DFT results

Au<sub>2</sub>Ba<sub>8</sub>P<sub>2</sub>S<sub>2</sub>SeTe [Pm, No. 6]
functional: SCAN+rVV10
remark: doubtful: it includes the strain energy of another functional's geometry
mixing enthalpy with respect to Pm Ba<sub>4</sub>AuPSeS and Pm Ba<sub>4</sub>AuPTeS: -10.60 meV/atom